Computed values

Calculations on hexagonal Hf₆Sn₂As in P-62m with r²SCAN yield an Im ε_inter at ħω = 0.5 eV of 43, an Im ε_inter at ħω = 0.75 eV of 34, an Im ε_inter at ħω = 1 eV of 34, an Im ε_inter at ħω = 1.25 eV of 34, an Im ε_inter at ħω = 1.5 eV of 31 and an Im ε_inter at ħω = 2 eV of 26.